DFT results

MnFe2Al4 (No. 166) was studied in LDA (remark: not the ground state), where its density of states within about 0.2 eV of the Fermi energy equals 0.587 states/eV per atom, its spin polarization near the Fermi level equals -17.05 % and its largest local magnetic moment (spin contribution) equals 2.654 Bohr magnetons.